Calculated properties

Within r2SCAN, Pa2NiIn4Te2 (space group #119) is found to have a net moment of 0.0 μB per atom.
Within our DFT code (r²SCAN), Al4AsSb3 on GaIn3As4 at −1% strain, cation first (remark: positive if it keeps its carrier in the second material) is found to have a valence band offset of -0.243 eV and a conduction band offset of 1.00 eV.
thallium(I) hexafluoroantimonate (space group #148) was studied in r²SCAN+rVV10, where its hole self-trapping energy equals 0.95 eV and its depth of the self-trapped hole's level equals 2.46 eV.
Within PBE, H3CO–Si(O)(O)–Si–OH dimers is found to have a strain and crowding energy of 0.77 eV per dimer.
La2NiCuGa6 (space group P4mm) was studied in r2SCAN, where its volume equals 19 Å³ per atom.
Within r²SCAN+rVV10, the (11-20) surface plane of LaTa3B2 (space group #191) is found to have a surface energy of 2.4 J/m².
Within band alignment in G0W0 (on r²SCAN's bands), the (0001) surface plane of SrBiSbO6 (space group #149) is found to have an ionisation energy by G0W0 of 6.60 eV and an electron affinity by G0W0 at the most stable face of 2.67 eV.
Within rev-vdW-DF2, PbSnGe2S4 (space group Pm) is found to have a net moment of 0.0 μB per atom.
Ba2LaScO5 (space group Ima2) was studied in r2SCAN, where its density equals 5.72 g/cm³ and its cohesive energy equals 6.25 eV/atom.
The (331) surface plane of Hf2ReAu (space group #225) was studied in r²SCAN+rVV10, where its surface energy equals 2.3 J/m².
Rh2BeGe (space group Fm-3m) was studied in r2SCAN, where its net moment equals 0.0 μB per atom.
Within r2SCAN, the (001) surface of CaAcSi2 (space group Pmmn) is found to have a work function of 2.5 eV.
Within VASP (PBE+U), cadmium in AlN is found to have a level above the valence edge of 1.086 eV, a barrier to hole capture of 0.351 eV and a DLTS peak temperature of 547 K.
Within r2SCAN, Ni12Sn3Te2 (space group #65) is found to have a density of 9.25 g/cm³, an energy above competing phases of 26 meV/atom, a cohesive energy of 4.26 eV/atom and a states at Fermi level of 0.37 per eV per atom.
TiO2-II (space group Pbcn) was studied in r2SCAN, where its energy of formation equals -3.3 eV per atom. Experimentally, TiO2 (TiO2 type) has a formation enthalpy of -945 kJ/mol, or -3.26 eV/atom.
Within r²SCAN+rVV10, CsCl-type uranium monobismuthide is found to have a largest atomic moment of 2.79 μB, a magnetisation of 0.64 T, a size of the spin polarisation at Fermi level of 52 % and a lead of parallel spins over the best other order of 107 meV per magnetic atom. In experiments on UBi (Fm-3m), the ordered moment is 3 μB (for U, neutron diffraction).
Within r2SCAN, MgRh2Ir2Be2 (space group #139) is found to have a net moment of 0.0 μB per atom.
MOF-74(Cd) with 1 out of 6 Cd atoms replaced by Mg and H on the aromatic rings was studied in our DFT code (rVV10), where its binding of PH3 equals 70.9 kJ/mol, its binding of CO2 equals 44.9 kJ/mol and its largest sphere that passes equals 11 Å.
Within r2SCAN, dicalcium nitride hydride (space group #227) is found to have a density of 2.48 g/cm³, an energy above competing phases of -44 meV/atom and a cohesive energy of 3.77 eV/atom.
Within HSE06 defect energies in mass action, hexagonal 4H-SiC with Al at a doping level of 10^19.95 cm⁻³ (growth conditions: 1900 °C, anion share 1) is found to have a log10 of the holes per cm³ of 18.85 and a supersaturation of 0.00168 eV.
Within HSE06, Na2TlCuO2 (space group #139) is found to have a calculated least direct gap of 0.74 eV.
Within r2SCAN, LaMgSnSb (space group P4/nmm) is found to have a calculated band gap of 0.0 eV.
SiOS (space group P212121) was studied in r²SCAN+rVV10, where its net moment equals 0.0 μB per atom.
Within r²SCAN+rVV10, the (111) surface plane of CsTlF2 (space group #11) is found to have a surface energy of 0.2 J/m².